Q: What does r2SCAN+rVV10 give for the tetragonal SnF4(001)/fluorite-type HgF2(110) interface, lattice match 2?
A: The work of separation (WoS) is 0.173 J/m2, the shortest film–substrate distance is 2.65 Å and the interfacial dipole energy is -0.175 eV.

Q: What does r2SCAN+rVV10 give for the trigonal ZrS2(0001)/monoclinic AlNbO4(001) interface?
A: The work of separation (WoS) is 0.319 J/m2, the shortest film–substrate distance is 3.07 Å and the interfacial dipole energy is -0.113 eV.

Q: What does r2SCAN+rVV10 give for the cubic Y2O3(110)/c-BN(110) interface?
A: The work of separation (WoS) is 1.79 J/m2, the shortest film–substrate distance is 1.48 Å and the interfacial dipole energy is -3.15 eV.

Q: What does r2SCAN+rVV10 give for the orthorhombic FeP2(101)/γ-Bi2MoO6(110) interface?
A: The work of separation (WoS) is 0.896 J/m2, the shortest film–substrate distance is 1.66 Å and the interfacial dipole energy is 0.494 eV.

Task: estimate the r2SCAN+rVV10 result for the cubic HoTe(100)/cubic BaZrO3(100) interface (remark: this method failed a lab check: work of separation).
Answer: work of separation (WoS) 0.907 J/m2

Q: What does r2SCAN+rVV10 give for the cubic TiIr3(110)/cubic CdF2(110) interface (remark: this method failed a lab check: work of separation)?
A: The work of separation (WoS) is 2.08 J/m2.

Q: What does r2SCAN+rVV10 give for the cubic Sc2O3(100)/hexagonal CdS(11-20) interface?
A: The work of separation (WoS) is 1.02 J/m2, the shortest film–substrate distance is 2.10 Å and the interfacial dipole energy is -1.26 eV.

Task: estimate the r2SCAN+rVV10 result for the orthorhombic Ir2Si(010)/zinc-blende AlSb(110) interface (remark: this method failed a lab check: work of separation).
Answer: work of separation (WoS) 2.53 J/m2

Task: estimate the r2SCAN+rVV10 result for Fm-3m TiN(100) on Fm-3m BaF2(110) (remark: this method failed a lab check: work of separation).
Answer: work of separation (WoS) 0.588 J/m2

Q: What does r2SCAN+rVV10 give for the hexagonal WSe2(0001)/rhombohedral Bi2Te3(0001) interface?
A: The work of separation (WoS) is 0.262 J/m2, the shortest film–substrate distance is 3.64 Å and the interfacial dipole energy is 0.00246 eV.

Task: estimate the r2SCAN+rVV10 result for the hexagonal VP(10-10)/cubic CaO(100) interface (remark: this method failed a lab check: work of separation).
Answer: work of separation (WoS) 0.454 J/m2

Task: estimate the r2SCAN+rVV10 result for the fcc Al(110)/rock-salt CdO(100) interface, lattice match 2 (remark: this method failed a lab check: work of separation).
Answer: work of separation (WoS) 1.63 J/m2

Task: estimate the r2SCAN+rVV10 result for the tetragonal TiAl(001)/cubic ScPt3(100) interface, lattice match 3.
Answer: work of separation (WoS) 6.65 J/m2, shortest film–substrate distance 2.68 Å and work function of TiAl minus that of ScPt3 -0.555 eV

Task: estimate the r2SCAN+rVV10 result for P63/mmc Nb2GaC(0001) on P63mc GaN(0001)A, fit 2 (remark: this method failed a lab check: work of separation).
Answer: work of separation (WoS) 4.76 J/m2

Q: What does r2SCAN+rVV10 give for the fcc Au(111)/fcc Al(111) interface?
A: The work of separation (WoS) is 2.55 J/m2, the shortest film–substrate distance is 2.51 Å and the work function of Au minus that of Al is 1.13 eV.

Q: What does r2SCAN+rVV10 give for the tetragonal CsN3(100)/hexagonal MoS2(0001) interface?
A: The work of separation (WoS) is 0.241 J/m2, the shortest film–substrate distance is 2.96 Å and the interfacial dipole energy is -0.188 eV.

Q: What does r2SCAN+rVV10 give for the tetragonal BiOBr(001)/trigonal MgBr2(0001) interface?
A: The work of separation (WoS) is 0.178 J/m2, the shortest film–substrate distance is 3.67 Å and the interfacial dipole energy is 0.0394 eV.

Task: estimate the r2SCAN+rVV10 result for the cubic NaCl(110)/rhombohedral NdAlO3(10-14) interface, lattice match 2.
Answer: work of separation (WoS) 0.653 J/m2, shortest film–substrate distance 2.19 Å and interfacial dipole energy -1.15 eV

Q: What does r2SCAN+rVV10 give for Fm-3m Ca(100) on Fdd2 Y3Ge5(011)?
A: The work of separation (WoS) is 2.07 J/m2, the shortest film–substrate distance is 2.93 Å and the work function of Ca minus that of Y3Ge5 is -1.57 eV.

Task: estimate the r2SCAN+rVV10 result for the cubic CoGa(110)/cubic CaS(100) interface (remark: this method failed a lab check: work of separation).
Answer: work of separation (WoS) 0.747 J/m2

Task: estimate the r2SCAN+rVV10 result for the tetragonal Ca4As2O(001)/anti-Ruddlesden-Popper Ca4P2O(001) interface.
Answer: work of separation (WoS) 1.55 J/m2, shortest film–substrate distance 2.88 Å and interfacial dipole energy 0.221 eV

Task: estimate the r2SCAN+rVV10 result for the hexagonal Sr(10-11)/cubic MgPd(110) interface.
Answer: work of separation (WoS) 1.53 J/m2, shortest film–substrate distance 2.89 Å and work function of Sr minus that of MgPd -1.66 eV

Task: estimate the r2SCAN+rVV10 result for the bcc Ta(111)/InSe(0001) (P-6m2) interface (remark: this method failed a lab check: work of separation).
Answer: work of separation (WoS) 2.55 J/m2

Task: estimate the r2SCAN+rVV10 result for Fm-3m NaI(100) on Cmce P(010).
Answer: work of separation (WoS) 0.255 J/m2, shortest film–substrate distance 3.62 Å and interfacial dipole energy -0.0875 eV